formula, symmetry, system, functional, remark, result
bare InP(110), -, "reaction Mg (adatom) + In (top layer) → Mg (top layer) + In (adatom) (an adatom's exchange into the top layer), slab model with a 1.47 nm² lateral cell", RPBE//r²SCAN+rVV10, not checked against measurements, ΔE_rxn -0.70 eV
a single Ir adatom on Ir(111) with Pd in a quarter of its top layer, -, -, r²SCAN+rVV10, not checked against measurements; the added element's arrangement is assumed, "hopping diffusion barrier E_hop along the lowest-barrier direction 1.274 eV; adatom–surface atom exchange barrier, E_ex 1.467 eV"
gas-phase reaction GaBr3 + NH3 → GaBr2(NH2) + HBr, -, -, r²SCAN-D4//PBE0-D3(BJ), not checked against measurements, reaction enthalpy ΔH_r at T = 298 K 71.6 kJ mol⁻¹
dissociative electron capture by gaseous NbF2Cl to give NbF2 + Cl⁻, -, -, ωB97M-V//ωB97X-D3(BJ), not checked against measurements, thermochemical reaction threshold ΔE(0 K) 0.84 eV
single Cu adatom on the Mo_0.75Mg_0.25 top layer of Mo(110), -, -, RPBE, not checked against measurements; the added element's arrangement is assumed, hopping diffusion barrier E_hop along the lowest-barrier direction 0.584 eV
the reaction CH3N(CH)N* → CH3NN* + CH* on Pt(111), -, -, r²SCAN+rVV10//rev-vdW-DF2, not checked against measurements, reaction energy at infinite separation of the adsorbed species -0.93 eV
"P21/c HfO2 co-doped with 6.25% La and 6.25% Sc on the cation sublattice, charge-compensated by vacancies on 3.12% of O sites", -, "fully relaxed, single Hf28La2Sc2O62 SQS", DFT-LDA, not checked against measurements, mean optical dielectric constant 4.92
the gas-phase dissociation HC3N⁺ → C2H + CN⁺, -, parent molecule: cyanoacetylene, ωB97M-V//ωB97X-D3(BJ), not checked against measurements, dissociation energy (T = 0 K) 9.36 eV
lanthanum-doped wurtzite GaN (8.33% of cation sites), -, "(0001) epitaxial film, +3% biaxial strain, alloy modeled by one Ga44La4N48 SQS", r2SCAN meta-GGA, the same calculation in r2SCAN+rVV10 missed its lab check, ε∞ (E ⊥ c) 6.08; high-frequency dielectric constant parallel to the c axis 5.99
O-site F dopant in amorphous InGaZnO (In/Ga/Zn = 1/2/1), -, O site originally coordinated by two Ga at 1.85 and 1.86 Å and one In at 2.22 Å, HSE06 hybrid DFT, a learned potential made the glass; not checked against measurements; one site in one model, "reaction energy for filling the oxygen vacancy with ½F2 (charge state 0 → +1, Fermi level at the CBM, negative if favorable) -4.78 eV; reaction energy for filling the oxygen vacancy with ½F2 (charge state +2 → +1, Fermi level at the CBM, negative if favorable) -4.07 eV"
the reaction SiClI2* → SiClI* + I* on Ni/Si-terminated NiSi(111), -, -, optB88-vdW//rev-vdW-DF2, not checked against measurements; the surface itself rearranges; a bond is so stretched that an adsorbate may be little more than its pieces, reaction energy at infinite separation of the adsorbed species -0.66 eV
"rearranged form of amorphous SiO2 with free OH, after adsorbing 0.7 HCl per nm²", -, "removal of one surface atom as H2O(g), 1.45 nm² cell", r²SCAN+rVV10, "not checked against measurements; a rebuilt layer, which a real surface needn't reach; an upper bound; one patch of a glass that a learned potential made", "minimum removal energy over the sites sampled, any ligands coming from the surface 4.75 eV"
V2N, "P-31m, No. 162", "substitutional aluminum impurity at the nitrogen site, energetically preferred site among the inequivalent ones", optB86b-vdW on r²SCAN geometries, not checked against measurements, solution energy of Al relative to bulk Al and N2 7.22 eV
Si-terminated Mo3Si(110) with one Mo atom 2.4 Å below the surface replaced by Sb, -, -, RPBE on rescaled rev-vdW-DF2 geometries, "the same calculation in rev-vdW-DF2 missed its lab check on pure metals; metastable, as a structure with a displaced host atom lies over 1 eV lower", "energy change on replacing one molybdenum atom with antimony drawn from gaseous SbH3 less 3/2 H2, the removed atom going to solid molybdenum 2.16 eV; impurity segregation energy, E(this site) − E(same site type 4.1 Å deep) 0.16 eV"
4H-SiC, -, "native carbon interstitial, 4H polytype, charge -2, on the C site with 4 Si at 1.89 Å, atom: Si with 4 C at 1.70 to 1.89 Å, 1.7 Å from the defect", HSE06 ΔSCF on r²SCAN geometries, such values missed their lab check; the frozen core may make Si's shifts 10 to 20% too large, Si 2p binding energy shift with respect to the corresponding site in the pristine bulk -2.03 eV; ΔE_B(Si 2p) relative to the perfect-crystal Si site average -2.01 eV
isolated Sb atom on unsupported graphene with a divacancy whose rim has 4 C sites occupied by O, -, at the site where it adsorbs, r²SCAN+rVV10, -, Bader charge on the Sb atom 0.04 e; μ_Sb (Hirshfeld) 2.85 μ_B; total magnetization 3 μ_B; d_min(Sb–O) 3.71 Å
Ru(0001) with a quarter monolayer of atomic oxygen adsorbed at hcp hollows in a (2×2) arrangement, -, "F atom (bonded to Ru of the surface; one of 2 alike) of reacted F2 (split into 2 × F (on Ru)), coverage = 0.99/nm2", PBEsol ΔSCF on r²SCAN+rVV10 geometries, not checked against measurements; other products may be lower, "F 1s binding energy plus the adsorbate-free surface's work function, minus the same level's binding energy for F bonded to F in gas-phase F2 -9.39 eV"
reaction Ti(CH3CH(CH3)O)4(g) + Si2H6(g) → TiSi2(s) + 4 CH3C(CH3)O(g) + 5 H2(g), -, -, rev-vdW-DF2, "this method missed its lab check, putting depositions too far uphill", ΔE_elec of reaction 5.04 eV; ΔG at 200 °C with each gas at 1 bar -0.41 eV; ΔG at 300 °C with each gas at 1 bar -1.37 eV; ΔG at 400 °C with each gas at 1 bar -2.34 eV
the reaction CH2CH* → CH2C* + H* on Sc/Si-terminated ScSi(010) (axes c < a < b), -, -, harmonic transition-state theory on rev-vdW-DF2, this method missed its lab check on barriers, "base-10 logarithm of the forward reaction rate constant in s⁻¹ at 200 °C 5.3; base-10 logarithm of the forward reaction rate constant in s⁻¹ at 300 °C 6.6; base-10 logarithm of the forward reaction rate constant in s⁻¹ at 400 °C 7.6; log10(k_rev/s⁻¹) at 300 °C, per site at unit coverages 6.7"
clean (0001) surface of cobalt, -, "surface Co atom (bonded to 9 Co, and to P of the adsorbate; 0.1 Å above the adsorbate-free surface's top heavy atom) beside reacted PH3 (split into PH2 (on Co) and H (on Co)), coverage = 1.19/nm2", PBEsol ΔSCF on r²SCAN+rVV10 geometries, "its lab check passed, but had no case like this; other products may be lower; about the mean of a spin-split line", binding energy offset of the cobalt 2p3/2 photoemission peak from the substrate's own peak -0.07 eV
gaseous B(vinyl)⁺, -, "doublet, cation of: vinylboron", ωB97X-D3(BJ), -, distance from the boron centre to a ligand carbon atom 1.461 Å
"tetragonal P42/nmc phase of Hf0.5Zr0.5O2 with La (12.5% of cation sites) and Ti (6.25% of cation sites), charge-balanced by vacancies on 3.12% of the O sublattice", -, "fully relaxed, single Hf13Zr13La4Ti2O62 SQS", GGA-PBEsol, "not checked against measurements; the tetragonal cell is distorted, and is tetragonal only on average", theoretical E_gap (counting any defect levels) 3.19 eV
"ZnEt2 adsorbed on fluorinated rutile TiO2(110), with 5.2 terminal F and 5.2 bridging F per nm²", -, "coverage 0.87 per nm², reacted: its Zn on 2 F and 1 O, rearranged, and in the adsorbate 1 Zn-C bond opened and 1 Zn-H and 1 C-C bonds formed", RPBE-D3//r²SCAN+rVV10, "not checked against measurements; depends on the slab's thickness; the surface is metastable, as it has a lower form; other products may be lower", reactive adsorption energy E_ads vs. gas-phase adsorbate (more negative = stronger binding) -2.06 eV
GaP, -, "substitutional gold impurity at the gallium site, μ_tot(q = 0) = 2 μB, μ_tot(q = -1) = 1 μB", r2SCAN meta-GGA, "the spin is unsure; from an extrapolated curve; such barriers missed their lab check, and real ones can be far lower", "hole capture barrier E_b (classical, CCD, initial charge state q = -1) 0.25 eV"
dissociative electron capture by gaseous AlO(OH) to give Al(OH) + O⁻, -, -, r²SCAN-D4//ωB97X-D3(BJ), not checked against measurements, thermochemical reaction threshold ΔE(0 K) 3.04 eV
amorphous indium gallium zinc oxide with an atomic ratio of In:Ga:Zn = 1:1:2, -, "Zn atom (bonded to 3 O; 2.45 Å from the defect) at interstitial H (charge -1; as a hydroxyl; nearest metals Ga at 2.3 Å, Zn at 2.4 Å, Zn at 2.5 Å, Ga at 2.6 Å and In at 2.8 Å)", r2SCAN meta-GGA, "not checked against measurements; a learned potential made the glass; metals trap two of the electrons, and in HSE06 such forms are almost never as stable as charge +1; includes a lasting rearrangement of the glass; without the cell's charged background, about 0.2 eV higher per unit of positive charge; with the core hole its sign may differ", "Zn 1s binding energy shift in the initial-state approximation, relative to the Zn mean in the pristine film 1.02 eV; Zn 1s binding energy shift without final-state effects, relative to the same atom in the absence of the defect 0.31 eV"
Ga-Zn-O in the amorphous phase (Ga:Zn at. ratio 1:2), -, "Zn atom (bonded to 5 O; 3.98 Å from the defect) at an O vacancy holding one H (charge +1; as H on metal; the missing O was bonded to 4 Zn; nearest metals Zn at 1.8 Å, Zn at 2.0 Å, Zn at 2.5 Å, Zn at 3.0 Å and Ga at 3.0 Å)", r2SCAN meta-GGA, "not checked against measurements; a learned potential made the glass; without the cell's charged background, about 0.2 eV higher per unit of positive charge; with the core hole its sign may differ", "Zn 1s binding energy shift in the initial-state approximation, relative to the Zn mean in the pristine film 0.38 eV; Zn 1s binding energy shift without final-state effects, relative to the same atom in the absence of the defect -0.04 eV"
Cd⁺ + OH dissociation channel of gaseous Cd(OH)⁺, -, -, ωB97M-V//ωB97X-D3(BJ), not checked against measurements, dissociation energy (T = 0 K) 1.94 eV
gaseous FeI3, -, name: iron triiodide, ωB97X-D3(BJ), -, ZPE correction 0.061 eV
the gas-phase dissociative ionization e⁻ + ZrCl3(NHtBu) → ZrCl3⁺ + NHtBu + 2 e⁻, -, -, r²SCAN-D4//ωB97X-D3(BJ), not checked against measurements, thermochemical reaction threshold ΔE(0 K) 11.77 eV
"SiBCN glass (H atomic fraction 8%, model stoichiometry Si28B24N54C8H10)", -, "reaction B-N + H2O → B-OH + H-N of one molecule with one B-N bond, one representative bond, d(B–N) = 1.43 Å, forming ∠B–N–B = 111° and 123°, attacked B bound to 3 N, leaving N to 3 B", r²SCAN+rVV10, the glass is a bond-switching model; this glass's gap and easiest reactions may be those of defects, zero-point contribution to the precursor-state energy (referenced to the gas-phase molecule and pristine glass) 0.07 eV
monoclinic HfO2, P21/c, "interstitial Ti, net spin 0 μB at charge 0 and 1 μB at charge -1", DD-r²SCAN, the spin is unsure; a lower electronic state was found; from an extrapolated curve; such values missed their lab check, "structural relaxation energy of the q = -1 state from the atomic positions of the q = 0 state 1.12 eV; HR factor, q = -1, starting at the q = 0 geometry 40"